Calculated properties

Cl on O's site in amorphous InGaZnO4 of low density (4.75 g/cm³), at an O site originally bonded to Ga at 1.83 Å, Zn at 2.00 Å, In at 2.06 Å | DFT-r2SCAN (remark: a learned potential made the glass; not checked against measurements; one site in one model) | incorporation energy of ½Cl<sub>2</sub> into the O vacancy (initial charge 0, final charge +1, Fermi energy at the CBM, negative if exothermic): -2.43 eV | incorporation energy of ½Cl<sub>2</sub> into the O vacancy (initial charge +2, final charge +1, Fermi energy at the CBM, negative if exothermic): -2.91 eV
Hf(OH)<sub>3</sub>-OHf(OH)<sub>3</sub> cluster model of HfO<sub>2</sub> in the second intermediate state of hafnium–oxygen bond scission by HF<sub>2</sub>⁻ in water, 1 further explicit water, etchant at 1 mol/L, a path on which the metal first binds the new group; at this point: with the bond whole and a new group other than water on the metal | ωB97M-V/SMD//B3LYP-D4 | Hf-O WBO (bond to leaving group): 0.74 | intrinsic atomic orbital partial charge on the central hafnium atom: 1.73 e | leaving-oxygen IAO charge: -0.89 e
germanium-I, Zn at a substitutional site | DFT-r2SCAN | no. of unpaired e⁻ (charge -1): 1 | no. of unpaired e⁻ (charge -2): 0.0 | m<sub>loc</sub>(Zn), q = -1, PAW-sphere projection: 0.04 Bohr magnetons
initially bare Al(111), after adsorbing 4.8 O per nm², 0.83 nm² cell | r2SCAN+rVV10 | average Bader charge, before surface modification, on surface Al atoms that receive 1 added O: 0.01 e | Q<sub>Bader</sub> (mean, after modification) of surface Al bonded to 1 added O: 0.64 e | mean Al–Al back-bond length before modification, for back bonds that stay intact, surface Al bonded to 1 of the added O: 2.833 angstrom | average backbond length to Al after the modification for surface Al bound to 1 of the added O (intact backbonds only): 2.828 angstrom
gaseous Pt(C2H4)(CO)2, name: dicarbonyl(ethylene)platinum | ωB97M-V//ωB97X-D3(BJ) | C(2p) character of the attached electron's orbital at the anion's equilibrium geometry: 58 % | O(2p) character of the attached electron's orbital at the anion's equilibrium geometry: 19 % | Pt(5d) character of the attached electron's orbital at the anion's equilibrium geometry: 5 % | excess-electron MO fraction outside the free atoms' occupied AO shells (optimized anion): 17 % | root-mean-square radius of the excess electron's orbital at the optimized anion geometry: 2.4 angstrom
wurtzite-type AlN with calcium substituted on 8.33% and zirconium on 8.33% of the cation sites, single-domain, fully relaxed Al<sub>40</sub>Ca<sub>4</sub>Zr<sub>4</sub>N<sub>48</sub> supercell, one special quasi-random structure | r2SCAN+rVV10 (remark: not checked against measurements) | e33: 1.73 C/m² | e31: -0.65 C/m² | e15: -0.36 C/m² | piezoelectric stress constant e<sub>31</sub>,f of a clamped thin film: -1.36 C/m²
hydroxylated HfO<sub>2</sub> (monoclinic) (-111), 2.3 terminal + 2.3 bridging OH/nm^2, reaction O-Hf(C5H5)(NMe2)2* + O3 → O-Hf(C5H5)(NMe2)(NMeCH2-OOOH)* (oxidant's insertion; following O-H* + HfCp(NMe2)3 → O-Hf(C5H5)(NMe2)2* + HNMe2; the grafted Hf is bonded to two O of the surface), 1.31 nm² supercell | r2SCAN+rVV10 (remark: not checked against measurements; an electron probably moves on adsorption; the surface has already gained unpaired spins) | adsorption energy of the reactant before it reacts (negative values mean binding): -1.42 eV
dissociation of adsorbed SiHF into adsorbed SiH and F on Mo/Si-terminated tetragonal MoSi<sub>2</sub>(110) | rev-vdW-DF2 (remark: not checked against measurements) | reaction energy for separately adsorbed reactants and products: 0.29 eV
amorphous In-Ga-O with In:Ga = 1:1, In atom (bonded to 6 O; 3.85 Å from the defect) at an O vacancy holding two H (charge 0; as two H on metals; the missing O was bonded to 1 In and 2 Ga; nearest metals Ga at 1.9 Å, Ga at 2.0 Å, In at 2.2 Å, In at 3.2 Å and Ga at 3.2 Å) | DFT-r2SCAN (remark: not checked against measurements; a learned potential made the glass; with the core hole its sign may differ) | initial-state indium 1s core-electron binding energy minus its mean value in the film without defects: 0.05 eV | initial-state In 1s core-level shift (CLS) from the same atom's binding energy in the pristine structure: 0.23 eV
BH<sub>3</sub> on clean Si(100)-p(2×2) with buckled dimers, non-dissociative adsorption, θ = 0.85 nm⁻² | HSE06-D3//r2SCAN+rVV10 (remark: the same calculation in r2SCAN+rVV10 missed its lab check; partly dissociated, with a bond stretched by over 18%; counts from the monomer, though the vapour can be largely dimers) | energy of adsorption, negative when adsorption is favorable: -2.14 eV
removal of one oxygen atom from an isolated TeO<sub>2</sub>(OH) molecule to leave TeO(OH) | ωB97M-V//ωB97X-D3(BJ) (remark: not checked against measurements) | energy required to break the bond at T = 0 K: 2.50 eV
Si substituting for Ti at the coincidence interface of C54 TiSi2(001) with bcc Ta(110), one antisite atom per 1.18 nm², matched at 6:15 surface cells, rotated by 10.7°, Ta strained by 1.6% and 0.2%, with a the shortest axis and c the longest | DFT-r2SCAN (remark: not checked against measurements; an idealized interface, with no sites tried inside the Ta; the conductor would break within itself first) | free-surface segregation energy from a substitutional site in bulk TiSi2 (negative if bound) (antisite atom on the Ta fracture surface): -4.37 eV
unsupported 3-cation-layer (111) slab cleaved from ferroelectric o-ZrO<sub>2</sub> (Pca21), c as the polar axis, uptake of 4 H<sub>2</sub>O per surface plus transfer of 1 H⁺ from the positive to the negative surface, cell area 46 Å² | PBEsol on r2SCAN+rVV10 geometries (remark: not checked against measurements; some molecules are loosely bound and turn easily; sensitive to the arrangement of H) | vacuum level of the positively polarized surface relative to the negatively polarized surface: 0.56 eV
cubic aluminium antimonide, substitutional Mg on the Al site, defect charge -1, carrier-phonon scattering not included | r2SCAN + T-matrix and Boltzmann transport (remark: this method missed its lab check on dopants that give free carriers; the defect's scattering is probably a little low) | critical defect concentration for a 10% drop in κ<sub>L</sub> at 300 K: 9.8e+18 cm⁻³ | critical defect concentration for a 50% drop in κ<sub>L</sub> at 300 K: 1.4e+20 cm⁻³
Σ11 (7 7 10)/(1 1 14)[1-10] asymmetric tilt grain boundary in bcc Ta | DFT-r2SCAN (remark: not checked against measurements; a lower structure may exist; may depend on the cell's size) | W<sub>sep</sub> (work of separation): 4.46 J/m^2
La-doped ZnO (P63mc, 6.25% of Zn sites substituted, 2.6×10²¹ cm⁻³), neutral dopants on a regular lattice, r2SCAN cell of the dopant-free crystal, SOC off | LAK on r2SCAN geometries (remark: the same calculation in HSE06 missed its lab check) | ΔE<sub>BM</sub> (pristine host, rigid-band model, equal electron density): 1.965 eV | optical effective mass of the undoped host in the rigid-band approximation at the same electron concentration: 0.579 m0 | unscreened plasma energy of the undoped host in the rigid-band approximation at the same electron concentration: 2.51 eV
SiO2 on Si(001) (model 2), Si dangling bond (backed by two O and one Si) (charge +1; at the interface; nearest its centre are Si at 0.0 Å, O at 1.6 Å and O at 1.6 Å) in a stack | PBEsol on HSE06 geometries (remark: atoms' shifts narrowly missed their lab check; one small model of the interface; the defect has rebonded away from its first site) | defect-induced initial-state Si 2p binding-energy shift for one atom 4.0 Å from the defect center (higher-valued of 2 site types at that distance): 0.31 eV | defect-induced O 1s core-level binding-energy shift without final-state effects, for an individual atom 4.0 Å from the defect centre: 0.23 eV | initial-state ΔBE(O 1s) due to the defect (single atom, lower ΔBE of 2 site types 4.1 Å from defect center): 0.18 eV | defect-induced initial-state O 1s binding-energy shift for one atom 4.1 Å from the defect center (higher-valued of 2 site types at that distance): 0.34 eV | defect-induced Si 2p core-level binding-energy shift without final-state effects, for an individual atom 4.1 Å from the defect centre: 0.24 eV
H_i defect in amorphous In-Ga-Zn oxide, cation ratio In:Ga:Zn = 1:1:2, sample #3 (162 atoms), Fermi level at the CBM, relative to ½H<sub>2</sub> | DFT-HSE06 (remark: a learned potential made the glass; the activation energy is too high, to judge by measurements) | E<sub>f</sub> + E<sub>m</sub> (lowest formation energy, long-range migration barrier), q = +1: 0.14 eV
dissociation of adsorbed MoCl<sub>4</sub> into adsorbed MoCl<sub>3</sub> and Cl on Mo(321) | harmonic transition-state theory on RPBE//rev-vdW-DF2 (remark: it probably has a faster way to split; a reactant or product has no intact minimum; further bonds break past the saddle) | log10 of the rate constant of the forward reaction in s⁻¹ at 200 °C: 11.1 | log10 of the rate constant of the forward reaction in s⁻¹ at 300 °C: 11.3 | log10 of the rate constant of the forward reaction in s⁻¹ at 400 °C: 11.5 | log10 of the reactive uptake coefficient per gas-surface collision at T = 300 °C: 0.0
β-Si3N4(0001) with 6.0 OH and 6.0 NH per nm², reaction O-[C4H12NSi]* + Ru(EtCp)2 → O-Ru(EtCp)* + [C4H12NSi]EtCp (Ru(EtCp)2 = bis(ethylcyclopentadienyl)ruthenium) at a full inhibitor layer of bis(dimethylamino)dimethylsilane (bound by SiMe2(NMe2)2 + H* → SiC4H12N* + C2H7N; 2.0 per nm²), less one molecule per cell,, 1.50 nm² cell, gas at 10 Pa | transition-state theory on rev-vdW-DF2//r2SCAN+rVV10 (remark: not checked against measurements; from a constrained structure, not a true saddle; the final products' energy is unknown; the slab has a lower form; with estimated vibrations) | log10 of the site-normalised net rate (s⁻¹) at 150 °C, parallel reactions not considered: -62.1 | log10 of the site-normalised net rate (s⁻¹) at 250 °C, parallel reactions not considered: -50.4 | log10 of the site-normalised net rate (s⁻¹) at 350 °C, parallel reactions not considered: -42.5
Mo at the Σ5 (210)[001] symmetric tilt grain boundary in fcc Rh, Rh-site substitution, solute areal density 6.19 nm⁻² | r2SCAN + Landauer transport (remark: this method missed its lab check on pure metals' clean boundaries; may not be converged) | additional specific resistance due to the solute: 0.331 fΩ m² | area-normalized resistance: 0.640 fΩ m² | ⟨R⟩, average electron reflection probability: 60.1 % | G/A (Landauer): 0.9395 ×10¹⁵ S/m²
O vacancy near the amorphous Al<sub>2</sub>O<sub>3</sub>/amorphous InGa<sub>3</sub>Zn<sub>2</sub>O<sub>8</sub> interface, 0.3 Å into the amorphous InGa3Zn2O8 from interface 1, total charge +2, reaction: H in the O vacancy + H on a nearby anion → the vacancy + H2 | DFT-r2SCAN (remark: one path at one site in one model; only H's modes are counted; not checked against measurements) | zero-point energy correction to the forward activation energy, with hydrogen: -0.166 eV | ΔZPE of the forward barrier for D: -0.117 eV | zero-point energy correction to the reverse barrier for hydrogen: -0.017 eV | zero-point contribution to the barrier of the back reaction with deuterium: -0.012 eV | reaction-energy shift from zero-point motion for ¹H: -0.149 eV | ZPE(final state) − ZPE(initial state), D isotope: -0.105 eV
surface of dried amorphous SiO<sub>2</sub>, with exposed Si atoms under strain and 1.4 free OH per square nanometre, surface Si atom (bonded to 5 O; 2.0 Å below the adsorbate-free surface's top heavy atom) beside reacted CO2 (inserted into a surface Si-O bond), surface coverage 0.69 nm⁻² | r2SCAN on r2SCAN+rVV10 geometries (remark: one small patch, and a learned potential made the glass; the surface is metastable, as it has a lower form; other products may be lower) | Q<sub>Bader</sub> of Si (ground state): 3.21 e | q<sub>Bader</sub>(Si) with the core hole (hole charge included): 3.29 e
amorphous WO3 with 4.1 OH per nm² (a model of tungsten's native oxide), tricarbonyl(trimethylenemethane)ruthenium adsorbed on a full inhibitor layer of trimethoxy(propyl)silane (bound by Si(nPr)(OMe)3 + H* → SiC5H13O2* + CH4O; 2.0 per nm²), less one molecule per cell,, 1.46 nm² cell, gas at 10 Pa | transition-state theory on rev-vdW-DF2//r2SCAN+rVV10 (remark: not checked against measurements; one patch of a glass that a learned potential made; with estimated vibrations) | log10 of the equilibrium fractional coverage by the intact molecule at 250 °C, ignoring reactions: -7.3
an extra Ga atom in amorphous In2O3, charge +3, mean over cells' lowest sites | DFT-r2SCAN (remark: this method missed its lab check; a learned potential made the glass) | nearest-neighbor distance of Ga: 1.86 angstrom
Si dangling bond backed by two Si and one Ge near the SiO<sub>2</sub>/Si<sub>0.5</sub>Ge<sub>0.5</sub>(001) interface, with the Si<sub>0.5</sub>Ge<sub>0.5</sub> strained to Si, 0.8 Å into the Si0.5Ge0.5 from interface 2, total charge 0, reaction: Si• + H2O → Si-OH + H | r2SCAN+rVV10 (remark: one path at one site in one model; the released atom ends up bonded, not free; not checked against measurements) | E<sub>a</sub>,fwd: 1.04 eV | reverse energy barrier: 1.63 eV | energy of reaction (final minus initial state): -0.60 eV
AlN(10-10), with one NH2 on each top Al and one H on each top N, after adsorbing 4.3 HCl per nm², removal of one surface atom as AlCl3(g), 0.93 nm² cell | rev-vdW-DF2//r2SCAN+rVV10 (remark: not checked against measurements; an upper bound) | ΔE<sub>rem</sub> (minimum over sites found, any ligands supplied by the surface): 4.19 eV
the gas-phase reaction Al(CH3CH(CH2)CH3)Cl2 → Al(CH3)Cl2 + CH3CHCH2 | transition-state theory on PBE0-D3(BJ) with Lindemann falloff (remark: the same calculation in ωB97M-V missed its lab check on main-group rates) | log10 k (s⁻¹) at 300 °C in 100 Pa N<sub>2</sub>: -0.5
α-aluminium oxide [R-3c, rhombohedral], H interstitial paired with a native O interstitial, C1 geometry, q = -1 | HSE06 at r2SCAN's lattice | d(H–O) at the defect (80-atom host supercell, 1 k-point): 0.995 angstrom | d(H···O) to the closest acceptor faced by the defect H (80-site supercell, 1 k-point): 1.363 angstrom | average distance between the defect O and its 3 neighbouring Al atoms in a supercell of 80 lattice sites sampled at a single k-point: 1.861 angstrom
wurtzite ZnO [P63mc], Ag on Zn's site next to interstitial H, charge 0, Cs symmetry, local vibrational mode: the 2nd highest of 4, a bend or wag of H across its bond to O | PBEsol at r2SCAN's lattice | mode frequency (harmonic): 737 cm^-1
gaseous InEtCl⁻, singlet, anion of: chloro(ethyl)indium | ωB97X-D3(BJ) | indium–carbon distance (centre to ligand): 2.271 angstrom | interatomic distance d(In-Cl): 2.575 angstrom | angle subtended at In by C and Cl: 91 deg
clean Cu(111), reaction [C8H17S]* + HfCp(NMe2)3 → NMe2* + [C8H17S]Hf(C5H5)(NMe2)2 (HfCp(NMe2)3 = (cyclopentadienyl)tris(dimethylamido)hafnium) at a full inhibitor layer of 1-octanethiol (bound by OctSH → C8H17S* + ½ H2; 6.1 per nm²), supercell area 1.48 nm², p<sub>gas</sub> = 10 Pa | transition-state theory on r2SCAN+rVV10 (remark: not checked against measurements; a surface atom is drawn up, over an unknown barrier; an inhibitor lifts off the surface, over an unknown barrier; from a constrained structure, not a true saddle; the final products' energy is unknown; with estimated vibrations) | log10 of the site-normalised net rate (s⁻¹) at 150 °C, parallel reactions not considered: -57.5 | log10 of the site-normalised net rate (s⁻¹) at 250 °C, parallel reactions not considered: -47.0 | log10 of the site-normalised net rate (s⁻¹) at 350 °C, parallel reactions not considered: -39.9